Formula; System; Method; Remark; Result
amorphous In-Ga-Zn oxide (In:Ga:Zn = 2:2:1); O atom (bonded to 1 In, 1 Ga and 1 Zn at 1.81 to 2.20 Å), defect-free, quenched sample 3; r2SCAN with semicore states; "such values missed their lab check; a learned potential made the glass"; ¹⁷O quadrupolar coupling constant C_Q 5.47 MHz
amorphous InGaZnO4 of low density (5.53 g/cm³); "O atom (neighbours Zn at 1.88 Å (which has 3 O), Zn at 1.93 Å (4 O), In at 2.01 Å (4 O); 3.39 Å from the defect) at an O vacancy (charge +2; the missing O was bonded to 2 In and 1 Zn; nearest metals Zn at 2.8 Å, In at 2.9 Å, Zn at 3.2 Å, In at 3.3 Å and Ga at 3.6 Å)"; LAK on r2SCAN geometries; "such values missed their lab check; a learned potential made the glass; the sign means little, as η is near 1"; "¹⁷O quadrupolar coupling constant C_Q -3.36 MHz; η_Q 0.94"
amorphous In-Ga-Zn-O (In:Ga:Zn = 5:1:6); O atom (bonded to 1 In, 1 Ga and 1 Zn at 1.88 to 2.15 Å), defect-free quenched configuration #4; r2SCAN with semicore states; "such values missed their lab check; a learned potential made the glass; the sign means little, as η is near 1"; ¹⁷O quadrupolar coupling constant C_Q 4.57 MHz
a-Ga-Zn-O (cation ratio Ga:Zn = 1:1); "O atom (bonded to 1 Ga and 3 Zn; 3.92 Å from the defect) at interstitial H (charge -1; as H on metal; nearest metals Zn at 1.6 Å, Ga at 2.6 Å, Zn at 2.6 Å, Zn at 3.0 Å and Ga at 3.1 Å)"; LAK on r2SCAN geometries; "such values missed their lab check; a learned potential made the glass; usually not the lowest form at this charge"; ¹⁷O quadrupolar coupling constant C_Q 3.84 MHz
amorphous In-Ga-Zn-O (In:Ga:Zn = 2:1:1); "O atom (bonded to 2 In and 1 Ga; 2.85 Å from the defect) at an O vacancy holding two H (charge 0; as two H on metals; the missing O was bonded to 1 In, 1 Ga and 2 Zn; nearest metals In at 1.9 Å, Ga at 2.0 Å, Zn at 2.1 Å, Zn at 2.2 Å and Zn at 3.6 Å)"; LAK on r2SCAN geometries; "such values missed their lab check; a learned potential made the glass"; ¹⁷O quadrupolar coupling constant C_Q 4.90 MHz
amorphous In-Ga-Zn-O (In:Ga:Zn = 2:1:2); "O atom (bonded to 3 In and 1 Zn; 3.48 Å from the defect) at an O vacancy holding one H (charge +1; as H on metal; the missing O was bonded to 3 In; nearest metals In at 2.1 Å, In at 2.1 Å, In at 2.6 Å, In at 3.3 Å and Zn at 3.5 Å)"; LAK on r2SCAN geometries; "such values missed their lab check; a learned potential made the glass"; ¹⁷O quadrupolar coupling constant C_Q -2.71 MHz
amorphous In-Ga-Zn-O (In:Ga:Zn = 4:2:3); O atom (bonded to 2 In and 1 Zn at 1.91 to 2.12 Å), defect-free quenched configuration #5; HSE06 on r2SCAN geometries; "such values missed their lab check; a learned potential made the glass"; ¹⁷O quadrupolar coupling constant C_Q 5.32 MHz
amorphous In-Ga-Zn-O (In:Ga:Zn = 1:1:2); "O atom (bonded to 2 Ga and 2 Zn; 3.34 Å from the defect) at interstitial H (charge -1; as H on metal; nearest metals Zn at 1.7 Å, In at 1.9 Å, Zn at 2.3 Å, Zn at 2.9 Å and Ga at 3.1 Å)"; LAK on r2SCAN geometries; "such values missed their lab check; a learned potential made the glass; usually not the lowest form at this charge; includes a lasting rearrangement of the glass"; ¹⁷O quadrupolar coupling constant C_Q 2.47 MHz
a-In-Zn-O (cation ratio In:Zn = 5:1); O atom (bonded to 4 In at 2.11 to 2.38 Å), defect-free quenched configuration #1; HSE06 on r2SCAN geometries; "such values missed their lab check; a learned potential made the glass"; ¹⁷O quadrupolar coupling constant C_Q -2.33 MHz
amorphous In-Ga-Zn-O (In:Ga:Zn = 1:1:4); "O atom (bonded to 2 Ga and 1 Zn; 2.77 Å from the defect) at an O vacancy (charge +2; the missing O was bonded to 1 Ga and 3 Zn; nearest metals Zn at 2.2 Å, Zn at 2.4 Å, Ga at 2.4 Å, Zn at 2.6 Å and Ga at 3.1 Å)"; LAK on r2SCAN geometries; "such values missed their lab check; a learned potential made the glass"; ¹⁷O quadrupolar coupling constant C_Q 4.66 MHz
amorphous In-Ga-Zn-O (In:Ga:Zn = 1:3:2); "O atom (bonded to 2 Ga and 1 Zn; 3.37 Å from the defect) at an O vacancy holding one H (charge -1; as H on metal; the missing O was bonded to 1 In, 1 Ga and 2 Zn; nearest metals Ga at 1.5 Å, Zn at 1.9 Å, Zn at 2.6 Å, In at 2.7 Å and Ga at 3.6 Å)"; r²SCAN; "such values missed their lab check; a learned potential made the glass; it may ionize in a larger cell; metals trap two of the electrons, and in HSE06 such forms are almost never as stable as charge +1"; "¹⁷O quadrupolar coupling constant C_Q 5.70 MHz; η_Q 0.72"
a-In-Zn-O (cation ratio In:Zn = 1:3); "O atom (bonded to 1 In and 3 Zn; to 2 In and 2 Zn without the defect; 2.48 Å from the defect) at interstitial H (charge -1; as a hydroxyl; nearest metals Zn at 2.4 Å, Zn at 2.5 Å, Zn at 2.6 Å, Zn at 2.6 Å and Zn at 2.7 Å)"; LAK on r2SCAN geometries; "such values missed their lab check; a learned potential made the glass; it may ionize in a larger cell; metals trap two of the electrons, and in HSE06 such forms are almost never as stable as charge +1"; ¹⁷O quadrupolar coupling constant C_Q 1.81 MHz
amorphous In2O3 (a-In2O3); "O atom (bonded to 4 In; 3.37 Å from the defect) at an O vacancy (charge +2; the missing O was bonded to 3 In; nearest metals In at 2.2 Å, In at 2.4 Å, In at 2.6 Å, In at 3.2 Å and In at 3.6 Å)"; r²SCAN; "such values missed their lab check; a learned potential made the glass"; "¹⁷O quadrupolar coupling constant C_Q -1.65 MHz; η_Q 0.62"
a-In-Ga-O (cation ratio In:Ga = 1:2); O atom (bonded to 2 In and 2 Ga at 1.90 to 2.27 Å), defect-free quenched configuration #2; r2SCAN with semicore states; "such values missed their lab check; a learned potential made the glass"; ¹⁷O quadrupolar coupling constant C_Q -2.55 MHz
amorphous In-Ga-Zn oxide (In:Ga:Zn = 3:2:1); "O atom (bonded to 3 In and 1 Ga; 2.74 Å from the defect) at interstitial H (charge +1; as a hydroxyl; nearest metals Ga at 2.4 Å, In at 2.6 Å, Zn at 2.6 Å, Ga at 2.8 Å and In at 3.1 Å)"; r²SCAN; "such values missed their lab check; a learned potential made the glass"; "¹⁷O quadrupolar coupling constant C_Q -2.45 MHz; η_Q 0.23"
amorphous In-Ga-Zn-O (In:Ga:Zn = 1:3:6); "O atom (bonded to 1 In, 1 Ga and 2 Zn; 3.00 Å from the defect) at interstitial H (charge -1; as H on metal; nearest metals Zn at 1.7 Å, Zn at 1.7 Å, Zn at 2.9 Å, Ga at 3.0 Å and Zn at 3.3 Å)"; LAK on r2SCAN geometries; "such values missed their lab check; a learned potential made the glass; usually not the lowest form at this charge; includes a lasting rearrangement of the glass; the sign means little, as η is near 1"; ¹⁷O quadrupolar coupling constant C_Q 1.53 MHz